rhombohedral Sc2Hf2Co3 (R-3m) was studied in PET-OMat-S (machine-learned potential), where its C44 equals 63.50 GPa, its ν (Hill average) equals 0.316, its polycrystalline longitudinal sound velocity equals 4.602 km/s, its transverse sound velocity vt of the polycrystalline aggregate equals 2.385 km/s and its Debye temperature from elastic constants equals 308.4 K.

Zr substituting for La (site 1 of 2) in La3Ru (Pnma) (8.33% Zr) was studied in DFT-PBEsol, where its electronic density of states near the Fermi level (within about 0.4 eV) equals 1.139 states/eV per atom.

A neutral phosphorus-on-arsenic antisite defect (P_As) in hexagonal Zr2NiAsP (P63/mmc) (calculated in a cell of 30 atoms) was studied in PBEsol+DMFT, where its largest long-lived d-shell local moment in the paramagnetic state equals 0.021 Bohr magnetons and its largest equal-time local magnetic moment of any d shell equals 0.968 Bohr magnetons.

Boron substituting for carbon (B_C) in tetragonal HgFeC4N4S4 (I-4) (B doping level: 25%) was studied in DFT-HSE06, where its calculated maximum bandgap in the neighbourhood of the Fermi energy equals 2.348 eV, its calculated occupied-unoccupied gap equals 2.348 eV, its net μ_spin per cell equals 5 Bohr magnetons and its maximum local spin moment equals 4.022 Bohr magnetons.